DFT results

When the reaction OH* + imidazole → N2C3H3* + H2O on non-crystalline SiO2 with 4.1 surface OH groups per square nanometer (in-plane cell area 1.45 nm², pressure of the gas 10 Pa) is calculated with transition-state theory on r²SCAN+rVV10 (remark: this method missed its lab check on sticking probabilities; one patch of a glass that a learned potential made; the adsorbed and transition states count from slightly different forms of the surface; the reference surface relaxed to a lower form; the slab has a lower form), the log₁₀ of the net reaction rate per surface site (s⁻¹) at 150 °C, side reactions ignored is -12.3, the log₁₀ of the net reaction rate per surface site (s⁻¹) at 250 °C, side reactions ignored is -8.7, the log₁₀ of the net reaction rate per surface site (s⁻¹) at 350 °C, side reactions ignored is -7.5 and the log₁₀ of the net reaction rate per surface site (s⁻¹) at 450 °C, side reactions ignored is -6.6.

When the reaction O-H* + ZnEt2 → O-ZnEt* + C2H6 (ZnEt2 = diethylzinc) on non-crystalline Al2O3 with 7.2 surface OH groups per square nanometer (in-plane cell area 1.11 nm², pressure of the gas 10 Pa) is calculated with transition-state theory on optB88-vdW//r²SCAN+rVV10 (remark: r2SCAN+rVV10 missed its lab check on sticking probabilities; one patch of a glass that a learned potential made; the slab has a lower form), the log₁₀ of the net reaction rate per surface site (s⁻¹) at 150 °C, side reactions ignored is 4.4, the log₁₀ of the net reaction rate per surface site (s⁻¹) at 250 °C, side reactions ignored is 4.2, the log₁₀ of the net reaction rate per surface site (s⁻¹) at 350 °C, side reactions ignored is 3.9 and the log₁₀ of the net reaction rate per surface site (s⁻¹) at 450 °C, side reactions ignored is 3.3.

When the reaction Hf(NMe2)4 → C8H23HfN4* + H* (by C-H scission; Hf(NMe2)4 = tetrakis(dimethylamido)hafnium) at a full inhibitor layer of pyridine (bound by pyridine → pyridine*; 2.5 per nm²), less one molecule per cell, on Ru(0001) (clean surface) (in-plane cell area 1.57 nm², pressure of the gas 10 Pa) is calculated with transition-state theory on optB88-vdW//r²SCAN+rVV10 (remark: not checked against measurements; assumes that the H is carried off; other bonds change too; the inhibitors move aside, over an unknown barrier; with estimated vibrations), the log₁₀ of the net reaction rate per surface site (s⁻¹) at 150 °C, side reactions ignored is 4.1, the log₁₀ of the net reaction rate per surface site (s⁻¹) at 250 °C, side reactions ignored is 3.4 and the log₁₀ of the net reaction rate per surface site (s⁻¹) at 350 °C, side reactions ignored is 1.9.

We ran transition-state theory on rev-vdW-DF2//r²SCAN+rVV10 on the reaction [C3H8N]* + HfCp(NMe2)3 → NMe2* + [C3H8N]Hf(C5H5)(NMe2)2* (HfCp(NMe2)3 = (cyclopentadienyl)tris(dimethylamido)hafnium) at a full inhibitor layer of trimethylamine (bound by NMe3 → C3H8N* + ½ H2; 3.4 per nm²) on W(110) (clean surface) (in-plane cell area 1.48 nm², pressure of the gas 10 Pa) (remark: not checked against measurements; from a constrained structure, not a true saddle; the final products' energy is unknown; with estimated vibrations) and found that its log₁₀ of the net reaction rate per surface site (s⁻¹) at 150 °C, side reactions ignored is -39.3, its log₁₀ of the net reaction rate per surface site (s⁻¹) at 250 °C, side reactions ignored is -33.2 and its log₁₀ of the net reaction rate per surface site (s⁻¹) at 350 °C, side reactions ignored is -29.0.

When the reaction butanal → C4H7O* + H* (as an enolate) on non-crystalline HfO2 with 6.7 surface OH groups per square nanometer (in-plane cell area 1.19 nm², pressure of the gas 10 Pa) is calculated with transition-state theory on r²SCAN+rVV10 (remark: this method missed its lab check on sticking probabilities; a by-product's leaving isn't counted; one patch of a glass that a learned potential made; the product can fall back, so it assumes a further step that takes 1 s), the log₁₀ of the net reaction rate per surface site (s⁻¹) at 150 °C, side reactions ignored is -2.6, the log₁₀ of the net reaction rate per surface site (s⁻¹) at 250 °C, side reactions ignored is -4.5, the log₁₀ of the net reaction rate per surface site (s⁻¹) at 350 °C, side reactions ignored is -5.9 and the log₁₀ of the net reaction rate per surface site (s⁻¹) at 450 °C, side reactions ignored is -7.0.

When the reaction W(CO)6 → W(CO)5* + CO on a-Si3N4 slab terminated by NH2 (4.3 nm⁻²) and NH (4.3 nm⁻²) (in-plane cell area 1.16 nm², pressure of the gas 10 Pa) is calculated with transition-state theory on rev-vdW-DF2//r²SCAN+rVV10 (remark: this method missed its lab check on sticking probabilities; its edge-sharing tetrahedra may be unusually reactive; one patch of a glass that a learned potential made; the slab has a lower form; with estimated vibrations), the log₁₀ of the net reaction rate per surface site (s⁻¹) at 150 °C, side reactions ignored is -11.1, the log₁₀ of the net reaction rate per surface site (s⁻¹) at 250 °C, side reactions ignored is -9.1, the log₁₀ of the net reaction rate per surface site (s⁻¹) at 350 °C, side reactions ignored is -7.7 and the log₁₀ of the net reaction rate per surface site (s⁻¹) at 450 °C, side reactions ignored is -6.7.

We ran transition-state theory on r²SCAN+rVV10 on the reaction [C6H5N]H* + AlEt3 → [C6H5N]AlEt2* + C2H6 (AlEt3 = triethylaluminium) at a full inhibitor layer of aniline (bound by aniline → C6H6N* + ½ H2; 2.6 per nm²) on bare Mo(110) (1.54 nm² cell, gas at 10 Pa) (remark: not checked against measurements; with estimated vibrations) and found that its log₁₀ of the net reaction rate per surface site (s⁻¹) at 150 °C, side reactions ignored is -2.0, its log₁₀ of the net reaction rate per surface site (s⁻¹) at 250 °C, side reactions ignored is -2.1 and its log₁₀ of the net reaction rate per surface site (s⁻¹) at 350 °C, side reactions ignored is -2.2.

We ran transition-state theory on optB88-vdW//r²SCAN+rVV10 on the reaction Ru(tmm)(CO)3 → Ru(tmm)(CO)2* + CO* (Ru(tmm)(CO)3 = tricarbonyl(trimethylenemethane)ruthenium) at a full inhibitor layer of thiophene (bound by thiophene → C4H3S* + ½ H2; 3.9 per nm²), less one molecule per cell, on bare (100) face of TiN (in-plane cell area 1.78 nm², pressure of the gas 10 Pa) (remark: not checked against measurements; no saddle was found; the product can fall back, so it assumes a further step that takes 1 s; the products lie above the transition state; with estimated vibrations) and found that its log₁₀ of the net reaction rate per surface site (s⁻¹) at 150 °C, side reactions ignored is -13.4, its log₁₀ of the net reaction rate per surface site (s⁻¹) at 250 °C, side reactions ignored is -11.8 and its log₁₀ of the net reaction rate per surface site (s⁻¹) at 350 °C, side reactions ignored is -12.0.